## tetragonal tungsten disilicide [#139], (110)-oriented surface
learned potential, on a structure that it relaxed and DFT didn't results
ΔE_ads of N* (MLFF energy, MLFF-optimised geometry): -1.03 eV
ΔE_ads of O* (MLFF energy, MLFF-optimised geometry): -0.73 eV
nitrogen adsorption energy minus oxygen adsorption energy with structures relaxed and evaluated by a machine-learning potential: -0.30 eV

## Rh6AgGe3Sb [#187], (10-11)-oriented surface
learned potential, on a structure that it relaxed and DFT didn't results
ΔE_ads of N* (MLFF energy, MLFF-optimised geometry): -0.37 eV
ΔE_ads of O* (MLFF energy, MLFF-optimised geometry): 0.48 eV
nitrogen adsorption energy minus oxygen adsorption energy with structures relaxed and evaluated by a machine-learning potential: -0.85 eV